* FeMn2TiO6 (R3, #146): PET-OMat-S (machine-learned potential) Hill-averaged shear modulus GH 61.32 GPa, Hill Young's modulus EH 162.4 GPa, elastic modulus C11 277.6 GPa, elastic modulus C12 123.2 GPa, elastic modulus C13 97.36 GPa, elastic modulus C33 211.0 GPa
* SrNiSb2O6 (R3, #146): PBEsol (remark: doubtful) hole effective mass (harmonic mean over directions) 3.893 m₀
* Hf3ZrRu4 (C2/m): PBEsol V/N 17 Å3/atom
* AuCu2Sn4 (C2/m): PBEsol Debye characteristic temperature from elastic data 199.3 K
* PdNi5 (C2/m, #12): PBEsol V/N 11 Å3/atom
* GaCoF6 (R-3, #148), -1.5% uniaxial strain along [0001]: HSE06 largest local spin magnetic moment μ_spin 3.343 μB
* BaPbSn2O6 (P4/mmm, #123): HSE06@PBE theoretical band-gap energy 2.9 eV
* MnCo4Ge6 (I-42m, #121): PBEsol lowest zone-centre optic mode frequency (negative when imaginary) 89.05 cm^-1
* SeOCl2 (P21/m), at 0.5 GPa: HSE06+D3(BJ) theoretical band-gap energy 3.9 eV
* Co2PtNi3 (P3m1, #156), -2.4% biaxial strain in the (0001) plane: MACE-MPA-0 (machine-learned potential) strain-induced change in total energy 21.10 meV per atom, mean in-plane stress σ∥ (positive = tensile) -12.38 GPa
* MgMnSn (P4/nmm, #129), spins ferromagnetic: PBEsol enthalpy of formation 0.0 eV per atom
* Li2Ba2SbBi (P-6m2, #187), +4.5% shear strain between [0001] and [11-20]: HSE06 theoretical band-gap energy 1.2 eV
* Ga4N2PAs (P3m1), P3m1 order with 30% unlike pairs: PBEsol enthalpy of formation -0.2 eV per atom
* Mo2Co2Al (Immm, #71): HSE06 theoretical band-gap energy 0.0 eV
* Bi4SSeTe4 (R3m): rev-vdW-DF2 theoretical direct band gap 0.154 eV
* La2AuZnSi2 (P-6m2, #187): SevenNet-0 (machine-learned potential) enthalpy of formation -0.8 eV per atom
* CaB2Se4 (Cccm), on the lattice of CaB2S4: LAK theoretical band-gap energy 1.6 eV
* CuAs2O6 (P-1), -2.4% uniaxial strain along [010]: rev-vdW-DF2 V/N 14 Å3/atom
* NbZr3Se5Te3 (P3m1, #156): HSE06+D3(BJ) theoretical band-gap energy 0.0 eV
* HfNiGa (P-62m, #189), +3% uniaxial strain along [0001]: PBEsol (remark: doubtful: the k-mesh, or the interpolation on it, may be too coarse) strain-induced change in total energy 4.308 meV per atom, longitudinal stress in uniaxial tension (+) or compression (−) 1.895 GPa
* CoIn4 (Im-3m, #229): r2SCAN enthalpy of formation 0.0 eV per atom
* LiMg2La (Fm-3m): HSE06 near-Fermi-level density of states (DOS, window half-width ≈ 0.2 eV) 0.348 states/eV per atom, average Fermi velocity 4.153 10⁵ m/s
* CuPt3Au3In3 (P3m1, #156): PET-OMat-S (machine-learned potential) enthalpy of formation -0.2 eV per atom
* Pt3Ni4Cu (I4/mmm, #139), at 10 GPa: r2SCAN (remark: doubtful) V/N 12 Å3/atom